Ca2AgInS4 [Cm] was studied in DFT (PBEsol), where its hole mass (harmonic mean over directions) equals 0.812 m_e, its shear modulus (Hill average) equals 10.24 GPa, its Young's modulus (Hill average) equals 27.44 GPa, its Poisson's ratio (Hill average) equals 0.340 and its longitudinal speed of sound in a polycrystal equals 3.525 km/s.